First-principles data

Calculations on the Hg_Ga defect in Cr2GaC MAX phase in P6_3/mmc (1 in 8) with HISS yield a density of states within about 0.4 eV of the Fermi level of 0.205 states/eV per atom, a spin polarisation near the Fermi level of 45.90 %, a net spin moment of the cell of 47.87 μB and a largest spin moment on one atom of 3.068 μB.
Calculations on TaPd6Al intermetallic in P4/mmm with rMS-RPBEl yield a density of states within about 0.4 eV of the Fermi level of 0.208 states/eV per atom.
Calculations on the tantalum tungsten selenide TaWSe4 in P-6m2 with r2SCAN yield a density of states within about 0.4 eV of the Fermi level of 0.361 states/eV per atom.
With HSE06, we obtain for the Cs_Ba defect in double perovskite Ba2TmNbO6 (1 in 8) (remark: doubtful: the cells may be in different spin or electronic states, so their differences needn't come from the stated change) a density of states within about 0.4 eV of the Fermi level of 0.277 states/eV per atom.
Calculations on a neutral Ge vacancy in Ti2Pd9Ge in P4/mmm (48-atom cell) with r2SCAN yield a density of states within about 0.4 eV of the Fermi level of 0.422 states/eV per atom.
With N12, we obtain for Y5Ga4 intermetallic in C2/m a density of states within about 0.4 eV of the Fermi level of 0.838 states/eV per atom.
Calculations on the v_Ir⁰ defect in calcium iridium silicide Ca2IrSi in R3m (28-atom cell) with rSCAN yield a density of states within about 0.4 eV of the Fermi level of 0.698 states/eV per atom.
Calculations on the tungsten molybdenum nitride W3MoN4 in Pmn2_1 with PBEsol yield a density of states within about 0.4 eV of the Fermi level of 0.523 states/eV per atom.
Calculations on Hf4Zr4CN in C2/m with PBEsol yield a density of states within about 0.4 eV of the Fermi level of 0.841 states/eV per atom, a shear modulus (Hill average) of 46.97 GPa, a Young's modulus (Hill average) of 125.6 GPa, a highest zone-centre vibration of the computed cell of 611.1 cm⁻¹, an energy of mixing from Hf2Zr2N and Hf2Zr2C in the P-3m1 structure of -10.88 meV/atom and a Poisson's ratio (Hill average) of 0.338.
Calculations on Hf4AlC2Se in P-6m2 with PBEsol yield a density of states within about 0.4 eV of the Fermi level of 0.244 states/eV per atom.
With HSE06, we obtain for the Mo_Ta defect in TaNb4 intermetallic in I4/m (1 in 5) a density of states within about 0.4 eV of the Fermi level of 1.124 states/eV per atom.
Calculations on the v_Se⁰ defect in Sc2GeSe in R-3m (28-atom cell) with HSE06 yield a density of states within about 0.4 eV of the Fermi level of 0.227 states/eV per atom.